{"formula": "ZB gallium arsenide", "case": "As–O defect pair (As_Ga–O_As), charge 0, spin 1/2, about C3v symmetry, nucleus: As with 4 Ga at 2.45 to 2.51 Å, 4.54 Å from the atom with the most spin, mean of 6 alike", "xc": "DD-PBE0 on HSE06 geometries", "remark": "this charge is never the stable one; the cell is far too small for this state", "eQV_zz/h at the ⁷⁵As nucleus [MHz]": -28.0, "Voronoi atomic spin population ρ [electrons]": 0.014}